Si$_{2}$CN$_{4}$ (silicon carbodiimide nitride) (space group #41), $\mathrm{Pt_{C}}$ center; HSE06 (remark: the carriers may be the host's own; a charge may not be stable); lowest stable net charge: -4 e
reaction Rh(cod)(Cp)* + O* → Rh(cyclo[CH2CH2CHCHCH2CHCHCH])(Cp)* + OH* on Rh(111) precovered with 7.6 O per nm², 1.57 nm² cell, cod: 1,5-cyclooctadiene; optB88-vdW//rev-vdW-DF2 (remark: the same calculation in rev-vdW-DF2 missed its lab check on clean surfaces' barriers; the layer rearranges into a higher form than its reference, and a lower one may exist; the layer has a lower arrangement that the search missed; the search may have missed a lower arrangement of the layer); E$_{a}$ relative to separately adsorbed reactants: 0.90 eV
RuO2 (space group P42/mnm), N migration by the interstitial mechanism, at rest N takes a site of O and pushes that atom out; PBEsol + harmonic transition-state theory on rescaled r²SCAN geometries and vibrations (remark: not checked against measurements; run without spin, though r2SCAN would give the crystal moments; most of the impurity would be trapped at vacancies, so a measured diffusivity would be lower); log10 of the diffusion coefficient in m²/s at 100 °C: -23.8; log10 of the diffusion coefficient in m²/s at 400 °C: -16.1; log10 of the diffusion coefficient in m²/s at 800 °C: -12.5; Arrhenius activation energy E$_{a}$ of diffusion at 400 °C: 1.29 eV; log10 D$_{0}$ (D$_{0}$ in m²/s, T = 400 °C): -6.5
amorphous Ga-Zn oxide (Ga:Zn = 1:5), O atom (bonded to 4 Zn; 3.59 Å from the defect) (the lower in coupling of 2 such) at interstitial H (charge -1; as a hydroxyl; nearest metals Zn at 2.3 Å, Zn at 2.5 Å, Zn at 2.8 Å, Zn at 3.0 Å and Zn at 3.4 Å); r2SCAN (remark: such values missed their lab check; a learned potential made the glass; metals trap two of the electrons, and in HSE06 such forms are almost never as stable as charge +1; includes a lasting rearrangement of the glass); ¹⁷O NMR quadrupolar coupling parameter C_Q: -2.44 MHz; electric field gradient asymmetry parameter: 0.76
the transition state for diffusion of O into the Pd(111) surface, the most weakly bound atom of an adsorbed layer of 5.0 O atoms/nm² (3 per cell), with the others left on the surface, between its most stable site on the surface and that up to 2.15 Å deep; rev-vdW-DF2; max. host atom displacement (combined effect of all O in the cell): 0.93 Å; energy needed to deform the host lattice to accommodate all O atoms in the cell: 1.37 eV
HfZrO$_{4}$ (HZO) (space group #7), $\mathrm{V_{O}}$-$\mathrm{Sc_{Hf}}$ complex, 2Hf+1Zr-coordinated O site (mean 2.11 Å), net spin polarization 0 μB in the +1 charge state and 1 μB in the 0 charge state; HISS (remark: such values missed their lab check); relaxation energy in charge state +1, from the equilibrium geometry of charge state 0: 1.22 eV; Huang-Rhys parameter for charge state +1, from the relaxed geometry of charge state 0: 34; effective phonon energy at charge +1, +1/0 configuration coordinate: 31 meV; relaxation energy in charge state 0, from the equilibrium geometry of charge state +1: 1.18 eV; Huang-Rhys parameter for charge state 0, from the relaxed geometry of charge state +1: 32; effective phonon energy at charge 0, +1/0 configuration coordinate: 31 meV
SiH$_{2}$I$_{2}$* → SiH$_{2}$I* + I* step on Co/Si-terminated CoSi(100) carrying 3.2 preadsorbed N,N'-dimethylacetamidinate (Me-amd) ligands per nm², 1.56 nm² cell, Me-amd: N,N'-dimethylacetamidinate; harmonic transition-state theory on rev-vdW-DF2 (remark: this method missed its lab check on clean surfaces' barriers; the layer has a lower arrangement that the search missed; the saddle has no imaginary mode on a rigid slab; any barrier to entering the layer is left out; the saddle is mainly another motion than the bond's breaking); log10(s$_{r}$) at 300 °C, with s$_{r}$ the reactive sticking coefficient without blocking by the layer: -3.4
HfSiO4 (space group I41/amd), B on Si's site next to Si on Hf's site, charge -1, atom: B with 4 O at 1.45 to 1.57 Å, part of the defect; HSE06 ΔSCF on r²SCAN geometries (remark: such values missed their lab check, which had only other elements); ΔE$_{B}$(B 1s) relative to B_Si (q = -1): 0.39 eV
amorphous InGaZnO_x (In/Ga/Zn molar ratio 3/1/1), Ga atom (bonded to 4 O at 1.82 to 1.86 Å), quenched sample no. 6, free of defects; r²SCAN with semicore states (remark: such values missed their lab check; a learned potential made the glass); gallium-71 quadrupolar coupling C_Q: 19.4 MHz
reaction IrCp(CO)2* → Ir(cyclo[CCHCHCHCH])(CO)2* + H* on Ir(111) precovered with 5.6 CO per nm², 1.61 nm² surface supercell; harmonic transition-state theory on optB88-vdW//rev-vdW-DF2 (remark: the same calculation in rev-vdW-DF2 missed its lab check on clean surfaces' barriers; an adsorbate's ring lies on the surface, and has nearly left its metal; may be too fast, as any rise to the separated fragments isn't counted); log10(k$_{1}$/s⁻¹), forward step, T = 200 °C: 6.8; log10(k$_{1}$/s⁻¹), forward step, T = 300 °C: 8.0; log10(k$_{1}$/s⁻¹), forward step, T = 400 °C: 8.9
baddeleyite-type hafnium oxide, $\mathrm{V_{O}}$-$\mathrm{Sc_{Hf}}$ complex, charge 0, spin 1/2, on the O site with 3 Hf at a mean 2.08 Å, about C1 symmetry, nucleus: O with 2 Hf at 2.02 to 2.04 Å and 1 Sc at 2.12 Å, 3.65 Å from the atom with the most spin; r²SCAN on HSE06 geometries (remark: in a test radical the isotropic part was over 25% off the all-electron value); ¹⁷O hyperfine coupling (A$_{xx}$ + A$_{yy}$ + A$_{zz}$)/3: -10.4 MHz; uniaxial hyperfine constant b of the oxygen-17 nucleus (A∥ = a + 2b): -2.76 MHz
second TS in the H$_{3}$O⁺-mediated acidic hydrolysis of the Si-O linkage of SiF$_{3}$-OSi(OH)$_{3}$, a SiO$_{2}$ cluster, in water, 2 further explicit waters, etchant at 1 mol/L, associative path; at this point: Si-O forms; B3LYP-D4/C-PCM; Si(central)–O(leaving) bond length: 1.653 Å; magnitude of the imaginary vibrational frequency: 46 cm⁻¹; interatomic distance r(Si-O) for the developing bond: 2.647 Å; attack angle relative to the bond to the leaving group: 78 degrees
amorphous InGaZnO4, Ga atom (bonded to 4 O; 2.41 Å from the defect) at an O vacancy holding one H (charge -1; as H on metal; the missing O was bonded to 1 In, 1 Ga and 1 Zn; nearest metals Ga at 1.7 Å, Zn at 1.7 Å, In at 2.4 Å, Ga at 2.6 Å and In at 2.9 Å); HSE06 on r²SCAN geometries (remark: such values missed their lab check; a learned potential made the glass; it may ionize in a larger cell; metals trap two of the electrons, and in HSE06 such forms are almost never as stable as charge +1); gallium-71 quadrupolar coupling C_Q: 18.8 MHz
substitutional chlorine impurity (Cl_O) in amorphous In-Ga-Zn-O of composition In:Ga:Zn = 4:2:3, at an O site with original In–O bond lengths of 2.05, 2.10 and 2.11 Å; HSE06 (remark: a learned potential made the glass; not checked against measurements; one site in one model; includes a lasting rearrangement of the glass); Fermi level, counted upwards from the conduction band minimum, at which the ion takes two electrons and parts into a neutral O vacancy and a distant ion (charge +1): 0.62 eV
Si(100)-(2×1), with one H on each dimer atom, reaction Si-H* + Al(NMe2)3 → Si-Al(NMe2)2* + HNMe2 (ligand exchange on a hydrogen-ended surface), 1.18 nm² cell; HSE06-D3(BJ)//r²SCAN+rVV10 with a ωB97M-V cluster correction (remark: not checked against measurements); initial-state adsorption energy ΔE$_{ads}$ (negative if energetically favourable): -0.71 eV; reaction energy after byproduct desorption, relative to the separated reactants: 0.01 eV; reaction energy ΔE from non-interacting reactants to adsorbed products, desorption not included: -1.42 eV; energy of desorption of the volatile reaction product: 1.43 eV
HCOOH* → HCO* + OH* on Ru(10$\bar{1}$5) precovered with 8.9 O atoms/nm², 1.35 nm² surface supercell; optB88-vdW//rev-vdW-DF2 (remark: the same calculation in rev-vdW-DF2 missed its lab check on clean surfaces' barriers; the barrier may be too high, as the path starts above the reactants' lowest state; the layer rearranges into a higher form than its reference, and a lower one may exist; the search may have missed a lower arrangement of the layer); reaction barrier measured from the adsorbed reactant: 1.25 eV; transition-state energy relative to that on the clean surface, both referenced to the gas phase: 1.11 eV